Crystal & Case & Functional & Remark & Result \\
\hline
an extra Nb atom in amorphous Ta39Al14N47 & relaxed from the largest voids, mean over sites & RPBE on r²SCAN geometries & the same calculation in r2SCAN missed its lab check; a learned potential made the glass; single hops understate the barrier to diffusion & barrier of the easiest single hop 1.54 eV; solution energy at the easiest hop's saddle (against bulk Nb) 2.66 eV \\
Zn atom inserted into amorphous TaB$_{2}$ & initial guess: largest voids, structure relaxed, mean across sites & r2SCAN & this method missed its lab check; a learned potential made the glass; other atoms move most in some hops; single hops understate the barrier to diffusion & barrier of the easiest single hop 1.64 eV; solution energy at the easiest hop's saddle (against bulk Zn) 2.95 eV \\
an extra P atom in amorphous TiSi & relaxed from the largest voids, mean over sites & PBEsol on r²SCAN geometries & the same calculation in r2SCAN missed its lab check; a learned potential made the glass; other atoms move most in some hops; single hops understate the barrier to diffusion & barrier of the easiest single hop 0.83 eV; solution energy at the easiest hop's saddle (against bulk P) 0.29 eV \\
Ge atom inserted into amorphous Ru$_{50}$Zr$_{50}$ & initial guess: largest voids, structure relaxed, mean across sites & RPBE on r²SCAN geometries & the same calculation in r2SCAN missed its lab check; a learned potential made the glass; single hops understate the barrier to diffusion & barrier of the easiest single hop 1.09 eV \\
Li atom inserted into amorphous W$_{2}$C & initial guess: largest voids, structure relaxed, mean across sites & PBEsol on r²SCAN geometries & the same calculation in r2SCAN missed its lab check; a learned potential made the glass; the glass settled further at some sites; other atoms move most in some hops; single hops understate the barrier to diffusion & barrier of the easiest single hop 2.73 eV; solution energy at the easiest hop's saddle (against bulk Li) 2.62 eV \\
Na atom inserted into amorphous ZrB$_{2}$ & initial guess: largest voids, structure relaxed, mean across sites & r2SCAN & this method missed its lab check; a learned potential made the glass; single hops understate the barrier to diffusion & barrier of the easiest single hop 2.73 eV; solution energy at the easiest hop's saddle (against bulk Na) 4.80 eV \\
Li atom inserted into amorphous W$_{50}$Si$_{20}$N$_{30}$ & initial guess: largest voids, structure relaxed, mean across sites & r2SCAN & this method missed its lab check; a learned potential made the glass; single hops understate the barrier to diffusion & barrier of the easiest single hop 1.65 eV; solution energy at the easiest hop's saddle (against bulk Li) 1.08 eV \\
K atom inserted into amorphous Zr$_{41}$Si$_{11}$N$_{48}$ & initial guess: largest voids, structure relaxed, mean across sites & RPBE on r²SCAN geometries & the same calculation in r2SCAN missed its lab check; a learned potential made the glass; some hops end in hardly any well; other atoms move most in some hops; single hops understate the barrier to diffusion & barrier of the easiest single hop 2.21 eV; solution energy at the easiest hop's saddle (against bulk K) 3.44 eV \\
Au atom inserted into amorphous Ti$_{47}$N$_{33}$O$_{20}$ & initial guess: largest voids, structure relaxed, mean across sites & RPBE on r²SCAN geometries & the same calculation in r2SCAN missed its lab check; a learned potential made the glass; other atoms move most in some hops; single hops understate the barrier to diffusion & barrier of the easiest single hop 1.47 eV; solution energy at the easiest hop's saddle (against bulk Au) 3.25 eV \\
Hf atom inserted into amorphous TiSi & initial guess: largest voids, structure relaxed, mean across sites & PBEsol on r²SCAN geometries & the same calculation in r2SCAN missed its lab check; a learned potential made the glass; single hops understate the barrier to diffusion & barrier of the easiest single hop 2.03 eV; solution energy at the easiest hop's saddle (against bulk Hf) 1.86 eV \\
Nb atom inserted into amorphous W$_{4}$N & initial guess: largest voids, structure relaxed, mean across sites & RPBE on r²SCAN geometries & the same calculation in r2SCAN missed its lab check; a learned potential made the glass; some hops end in hardly any well; other atoms move most in some hops; single hops understate the barrier to diffusion & barrier of the easiest single hop 2.49 eV; solution energy at the easiest hop's saddle (against bulk Nb) 2.88 eV \\
an extra Y atom in amorphous Ru37Ta37N26 & relaxed from the largest voids, mean over sites & RPBE on r²SCAN geometries & the same calculation in r2SCAN missed its lab check; a learned potential made the glass; some hops end in hardly any well; single hops understate the barrier to diffusion & barrier of the easiest single hop 2.40 eV; solution energy at the easiest hop's saddle (against bulk Y) 1.92 eV \\